Computed values

HSE06 run on Sr2FeTaO6, (010) film, about 11 Å thick, with S for the outermost O (remark: doubtful: the result may owe much to the strain of another method's geometry) finished: theoretical band gap = 0.82 eV
MACE-MPA-0 (machine-learned potential) run on Rb3NaRu2O8 (P-3m1), neutral Rb interstitial, 28-atom cell, from the pure elements finished: formation energy = 1.24 eV